- V_O defect in the interface region of a-HfO2 on a-SiO2, 2.7 Å from interface 1 in a-HfO2, coordinated by 3 Hf: HSE (remark: one site in one model; includes a wider rearrangement of the stack; not converged with the cell's size; a lower structure may be missing; this method missed its lab check) effective correlation energy U_eff at charge state +1 0.30 eV
- a-InGaZnO (In:Ga:Zn = 3:2:1), O atom (bonded to 3 In and 1 Zn at 2.04 to 2.23 Å), defect-free, melt-quenched sample 1: HSE06 on r²SCAN geometries (remark: such values missed their lab check; a learned potential made the glass) C_Q(¹⁷O) 1.42 MHz
- a Si dangling bond (backed by three Si) near the interface of SiO2 on Si(001) (model 3), 0.9 Å into the Si from interface 2: TASK (remark: one site in one model; shallow levels aren't counted) stable defect charge at EF − EV = 0, with EV that of Si 0.00 e, thermodynamically stable charge state for EF at the Si CBM -1 e
- gas-phase reaction GeH3(nPr) → GeH3 + nPr: a collision-limit estimate on PBE0-D3(BJ) (remark: not checked against measurements) log10 k∞ (s⁻¹), upper bound, 200 °C -14.3, log10 k∞ (s⁻¹), upper bound, 300 °C -8.5, log10 k∞ (s⁻¹), upper bound, 400 °C -4.4
- (100) ScF3 at the fivefold site, reaction Sc* + F* + Al(CH3)3(g) → Sc(CH3)* + AlF(CH3)2(g) at a top Sc atom (originally bonded to 5 F), surface unit cell of 1.62 nm²: rev-vdW-DF2//r²SCAN+rVV10 (remark: not checked against measurements; a state may be metastable) energy of reaction for ligand uptake 0.84 eV
- gas-phase electron-impact dissociative ionization Cu(N2) + e⁻ → N2⁺ + Cu + 2e⁻: B2GP-PLYP-D3(BJ)//ωB97X-D3(BJ) (remark: not checked against measurements) thermochemical reaction threshold ΔE(0 K) 15.58 eV
- short-circuited Ni(111)/wurtzite GaN(0001)/Ni(111) capacitor, 8 cation layers thick, fcc Ni strained to match the film, abrupt interfaces, single domain: r²SCAN+rVV10 (remark: not checked against measurements) E⊥ in the film (normal to the film plane, negative if opposing P) 2.9 MV/cm
- single gas-phase pair of neutral N and Ti atoms, lowest electronic state found, head-on collision, vs. center-of-mass energy: scalar-relativistic ωB97M-V (remark: not checked against measurements) r_min at 1 eV 1.198 Å, r_min at 3 eV 1.156 Å, r_min at 10 eV 1.055 Å, r_min at 30 eV 0.910 Å, r_min at 100 eV 0.723 Å, r_min at 300 eV 0.543 Å
- MoSi2 (I4/mmm, tetragonal), Au diffusion by exchange with a vacancy, substituting for Si, as a complex with a vacant Si site: PBEsol on r²SCAN geometries (remark: not checked against measurements; may not be converged with the cell's size) binding energy of the solute–vacancy pair (positive values mean binding) -0.17 eV
- amorphous InGaZnO4, H atom (neighbours Ga at 1.76 Å (which has 4 O), In at 1.97 Å (5 O); nearest O at 2.47 and 2.51 Å) at interstitial H (charge -1; as H on metal; nearest metals Ga at 1.8 Å, In at 2.0 Å, Ga at 2.9 Å, In at 2.9 Å and In at 3.0 Å): LAK on r²SCAN geometries (remark: such values missed their lab check, which had only other elements; a learned potential made the glass; usually not the lowest form at this charge) nuclear quadrupole coupling constant C_Q of ²H 0.052 MHz, quadrupolar asymmetry parameter ηQ 0.19
- LuNi2Ge2 (I4/mmm, tetragonal): RPBE cell parameter a 4.0657 Å, unit-cell parameter c 9.8723 Å
- gas-phase dissociative electron attachment e⁻ + BEtCl2 → BEtCl⁻ + Cl: B2GP-PLYP-D3(BJ)//ωB97X-D3(BJ) (remark: not checked against measurements) thermochemical reaction threshold ΔE(0 K) 4.57 eV
- MoO2Br2 adsorbed on Mo(110) precovered with 6.2 O per nm², 1.12 nm² cell: rev-vdW-DF2 (remark: this method missed its lab check on clean surfaces; the layer rearranges into a higher form than its reference, and a lower one may exist; it may split as it lands) Ead (negative = bound) -4.20 eV, shift in adsorption energy vs. the clean surface (positive if weaker) 1.23 eV
- the gas-phase oxidative addition Pt(acac)2 + Si2H6 → Pt(SiH3)2(acac)2, acac: acetylacetonate: transition-state theory with Eckart tunneling on PW6B95-D3(BJ)//ωB97X-D3(BJ) (remark: the same calculation in ωB97M-V missed its lab check on rates; may be far slower at low pressure) log10 k at 100 °C (high-pressure limit, k in cm³ molecule⁻¹ s⁻¹) -28.8, log10 k at 200 °C (high-pressure limit, k in cm³ molecule⁻¹ s⁻¹) -25.7, log10 k at 300 °C (high-pressure limit, k in cm³ molecule⁻¹ s⁻¹) -23.6, log10 k at 400 °C (high-pressure limit, k in cm³ molecule⁻¹ s⁻¹) -22.2
- Ge at an Ta site in a-Ta2N, unweighted average over sites: PBEsol on r²SCAN geometries (remark: not checked against measurements; a learned potential made the glass) substitutional energy with respect to bulk germanium and bulk tantalum 1.59 eV
- a-Si:H supercell of composition H12Si108 (hydrogen atomic fraction 10%), reaction Si-Si + NH3 → Si-NH2 + H-Si of one molecule with one Si-Si bond, at one 2.48 Å bond picked for a low transition state, with the attacked Si bonded to 1 H and 3 Si, and the leaving Si to 4 Si at angles of 101°, 118° and 126° to the bond: transition-state theory on r²SCAN+rVV10 (remark: not checked against measurements; a learned potential made the glass; other bonds change too; some cells of the glass have a lower form; may be several orders of magnitude too high; the highest of 2 saddles; rough, as the saddle's unstable mode wasn't resolved; no tunnelling or back reaction) reaction rate per bond at 25 °C in equilibrium with a gas reservoir at 1 bar (log10 of the value in s⁻¹) -12.2